First-principles data

crystal, case, method, remark, "solution energy at the lowest site (from the free gas, negative if bound, median over 5 cells) [eV]"
densified SiO2 glass, one Ar atom, r2SCAN on r2SCAN+rVV10 geometries, not checked against measurements; the glass is a bond-switching model, 0.29
amorphous porous organosilicate (SiCOH) with a 2:3 molar ratio of methyl groups to silicon (Si27C18O45H54 structural model), one Xe atom, PBE0-D3(BJ) on r2SCAN+rVV10 geometries, not checked against measurements; the glass is a bond-switching model, -0.31
Si4O5N2 (amorphous), one H2O molecule, r2SCAN on r2SCAN+rVV10 geometries, "not checked against measurements; a learned potential made the glass; for the intact gas, which may also react with the glass", -0.48
hydrogenated amorphous silicon carbonitride (SiCN:H) with 21% H (modelled as Si46N32C26H28), one Xe atom, r2SCAN on r2SCAN+rVV10 geometries, not checked against measurements; the glass is a bond-switching model; in some cells counted from a lower form of the glass, 0.23